Computed values

CuSbS3 [R-3], (0001) surface
functional: r²SCAN+D4
E<sub>vac</sub> − E<sub>VBM</sub>: 5.9 eV

La<sub>2</sub>S<sub>2</sub>Te [P-3m1], (01-11) facet
functional: r²SCAN+rVV10
E<sub>vac</sub> − E<sub>VBM</sub>: 5.5 eV

MnWO4 [P2/c], (010) surface
functional: r²SCAN+U
E<sub>vac</sub> − E<sub>VBM</sub>: 6.0 eV

KLiO<sub>2</sub>Zn [C2/m], (001) facet
functional: r2SCAN
E<sub>vac</sub> − E<sub>VBM</sub>: 3.1 eV